Computed values

## InBr2I (P63/mmc)
DFT-PBEsol results
elastic stiffness constant C44: -1.75 GPa

## ordered Mg0.5Cd0.5O (R3m)
MACE-MPA-0 (machine-learned potential) results
elastic stiffness constant C44: 23.67 GPa
Poisson's ratio (Hill): 0.352
speed of sound (longitudinal, polycrystalline): 5.341 km s⁻¹
vt (polycrystal): 2.550 km s⁻¹
Debye temperature from elastic constants: 350.0 K

## Al3As3GaSb (R3m)
PET-OMat-S (machine-learned potential) results
elastic stiffness constant C44: 32.24 GPa
highest Gamma-point phonon wavenumber of the calculated cell: 357.7 cm-1
Poisson's ratio (Hill): 0.247
Vickers hardness (empirical model): 5.448 GPa
speed of sound (longitudinal, polycrystalline): 5.121 km s⁻¹
vt (polycrystal): 2.967 km s⁻¹

## Cr3V2 (I4/mmm)
MACE-MPA-0 (machine-learned potential) results
elastic stiffness constant C44: 69.40 GPa
Poisson's ratio (Hill): 0.324
speed of sound (longitudinal, polycrystalline): 7.331 km s⁻¹
vt (polycrystal): 3.740 km s⁻¹
Debye temperature from elastic constants: 539.3 K

## SrGdZn2Ga2 (P-3m1)
PET-OMat-S (machine-learned potential) results
elastic stiffness constant C44: 23.60 GPa
Poisson's ratio (Hill): 0.224
speed of sound (longitudinal, polycrystalline): 3.803 km s⁻¹
vt (polycrystal): 2.267 km s⁻¹
Debye temperature from elastic constants: 262.2 K

## PdNi2Sn (P4/mmm)
PET-OMat-S (machine-learned potential) results
elastic stiffness constant C44: 85.53 GPa
Poisson's ratio (Hill): 0.323
speed of sound (longitudinal, polycrystalline): 4.915 km s⁻¹
vt (polycrystal): 2.511 km s⁻¹
Debye temperature from elastic constants: 346.2 K

## CaMoN2 (P63/mmc)
DFT-PBEsol results
elastic stiffness constant C44: 168.1 GPa
Poisson's ratio (Hill): 0.221
speed of sound (longitudinal, polycrystalline): 8.561 km s⁻¹
vt (polycrystal): 5.123 km s⁻¹
Debye temperature from elastic constants: 758.7 K

## Rb4TeSe (P4/mmm)
SevenNet-0 (machine-learned potential) results
elastic stiffness constant C44: 4.26 GPa
Poisson's ratio (Hill): 0.323
speed of sound (longitudinal, polycrystalline): 2.464 km s⁻¹
vt (polycrystal): 1.261 km s⁻¹
Debye temperature from elastic constants: 115.1 K

## CNNbTa (P-3m1)
PET-MAD-S 1.6 (machine-learned potential) results
elastic stiffness constant C44: 193.9 GPa
Poisson's ratio (Hill): 0.242
speed of sound (longitudinal, polycrystalline): 6.359 km s⁻¹
vt (polycrystal): 3.711 km s⁻¹
Debye temperature from elastic constants: 545.5 K

## Y2ZnNi3 (R-3m)
PET-OMat-S (machine-learned potential) results
elastic stiffness constant C44: 22.96 GPa
Poisson's ratio (Hill): 0.340
speed of sound (longitudinal, polycrystalline): 4.577 km s⁻¹
vt (polycrystal): 2.256 km s⁻¹
Debye temperature from elastic constants: 298.1 K

## AuMg2N (R3m)
PET-OMAD-S (machine-learned potential) results
elastic stiffness constant C44: 35.63 GPa
Poisson's ratio (Hill): 0.292
speed of sound (longitudinal, polycrystalline): 4.497 km s⁻¹
vt (polycrystal): 2.438 km s⁻¹
Debye temperature from elastic constants: 334.1 K

## BeN2OSr3 (P4/mmm)
PET-OMAD-S (machine-learned potential) results
elastic stiffness constant C44: 20.19 GPa
Poisson's ratio (Hill): 0.292
speed of sound (longitudinal, polycrystalline): 5.315 km s⁻¹
vt (polycrystal): 2.882 km s⁻¹
Debye temperature from elastic constants: 373.7 K